## SrLaAg2 (P4/mmm, no. 123)
r²SCAN results
R(450 nm): 41 %
R(550 nm): 48 %
R(633 nm): 54 %
R(650 nm): 54 %

## SrPdZn (P-6m2, no. 187)
r²SCAN results
R(450 nm): 49 %
R(550 nm): 62 %
R(633 nm): 58 %
R(650 nm): 57 %

## Ca2Au7Ge2 (C2/m, no. 12)
r²SCAN results
R(450 nm): 58 %
R(550 nm): 64 %
R(633 nm): 66 %
R(650 nm): 67 %

## Pt3CuAu2 (P-3m1, no. 164)
r²SCAN results
R(450 nm): 60 %
R(550 nm): 65 %
R(633 nm): 68 %
R(650 nm): 68 %

## Y2ScCu4Ge4 (Immm, no. 71)
r²SCAN results
R(450 nm): 47 %
R(550 nm): 46 %
R(633 nm): 50 %
R(650 nm): 51 %

## Mg3In4Sn (C2/m)
r²SCAN results
R(450 nm): 76 %
R(550 nm): 81 %
R(633 nm): 85 %
R(650 nm): 85 %

## Ti2NiIrCu2Al2 (P-4m2, no. 115)
r²SCAN results
R(450 nm): 44 %
R(550 nm): 47 %
R(633 nm): 54 %
R(650 nm): 53 %

## BaYPt2Ga2 (P-3m1, no. 164)
r²SCAN results
R(450 nm): 40 %
R(550 nm): 57 %
R(633 nm): 65 %
R(650 nm): 65 %

## SrLa2Ag6 (P6/mmm)
r²SCAN results
R(450 nm): 47 %
R(550 nm): 61 %
R(633 nm): 64 %
R(650 nm): 65 %

## Co8Ir (I4/mmm, no. 139)
r²SCAN results
R(450 nm): 57 %
R(550 nm): 65 %
R(633 nm): 64 %
R(650 nm): 64 %

## Sr2RuRhGe2 (P-4m2, no. 115)
r²SCAN results
R(450 nm): 37 %
R(550 nm): 40 %
R(633 nm): 46 %
R(650 nm): 46 %

## La2Pt3ZnP4 (P-4m2, no. 115)
r²SCAN results
R(450 nm): 44 %
R(550 nm): 43 %
R(633 nm): 44 %
R(650 nm): 45 %

## TiPd3Zn (C2/c)
r²SCAN results
R(450 nm): 53 %
R(550 nm): 51 %
R(633 nm): 55 %
R(650 nm): 56 %

## Pd3CuAl4 (R3, no. 146)
r²SCAN results
R(450 nm): 55 %
R(550 nm): 46 %
R(633 nm): 51 %
R(650 nm): 52 %

## Y8PSe4S3 (R-3m, no. 166)
r²SCAN results
R(450 nm): 14 %
R(550 nm): 51 %
R(633 nm): 67 %
R(650 nm): 69 %

## ScCo2Ge (Fm-3m, no. 225)
r²SCAN results
R(450 nm): 45 %
R(550 nm): 48 %
R(633 nm): 47 %
R(650 nm): 45 %

## La3N2Se (P-3m1)
r²SCAN results
R(450 nm): 25 %
R(550 nm): 19 %
R(633 nm): 11 %
R(650 nm): 10 %

## Ag2AuZn (P4/mmm, no. 123)
r²SCAN results
R(450 nm): 69 %
R(550 nm): 73 %
R(633 nm): 84 %
R(650 nm): 85 %

## Y2Pd3Al (P6_3/mmc, no. 194)
r²SCAN results
R(450 nm): 56 %
R(550 nm): 59 %
R(633 nm): 60 %
R(650 nm): 59 %

## BaPt2Si2 (Fddd, no. 70)
r²SCAN results
R(450 nm): 44 %
R(550 nm): 55 %
R(633 nm): 57 %
R(650 nm): 58 %

## Sc3Rh2Cu (P4/mmm, no. 123)
r²SCAN results
R(450 nm): 31 %
R(550 nm): 43 %
R(633 nm): 56 %
R(650 nm): 58 %

## Hf8RhPd3 (P4/mmm)
r²SCAN results
R(450 nm): 53 %
R(550 nm): 56 %
R(633 nm): 60 %
R(650 nm): 59 %

## NbMoPt6 (Pmm2, no. 25)
r²SCAN results
R(450 nm): 62 %
R(550 nm): 61 %
R(633 nm): 59 %
R(650 nm): 59 %

## NbNiRh (Amm2, no. 38)
r²SCAN results
R(450 nm): 58 %
R(550 nm): 56 %
R(633 nm): 58 %
R(650 nm): 57 %

## NbGaGe (Cmcm, no. 63)
r²SCAN results
R(450 nm): 48 %
R(550 nm): 50 %
R(633 nm): 50 %
R(650 nm): 49 %

## TiBe3 (R-3m, no. 166)
r²SCAN results
R(450 nm): 50 %
R(550 nm): 51 %
R(633 nm): 53 %
R(650 nm): 54 %

## MgRh4In3 (I4/mmm)
r²SCAN results
R(450 nm): 49 %
R(550 nm): 53 %
R(633 nm): 53 %
R(650 nm): 53 %

## CuCoCr4S8 (F-43m, no. 216)
r²SCAN results
R(450 nm): 35 %
R(550 nm): 31 %
R(633 nm): 24 %
R(650 nm): 24 %

## Ag6CdTe4 (I-42m)
r2SCAN+rVV10 results
R(450 nm): 44 %
R(550 nm): 40 %
R(633 nm): 40 %
R(650 nm): 40 %

## AuSnAs2 (C2/m, no. 12)
r²SCAN results
R(450 nm): 55 %
R(550 nm): 55 %
R(633 nm): 57 %
R(650 nm): 58 %

## V5Ga4 (I4/mmm)
r²SCAN results
R(450 nm): 53 %
R(550 nm): 56 %
R(633 nm): 55 %
R(650 nm): 55 %

## IrPtAg (P4/nmm, no. 129)
r²SCAN results
R(450 nm): 70 %
R(550 nm): 75 %
R(633 nm): 77 %
R(650 nm): 76 %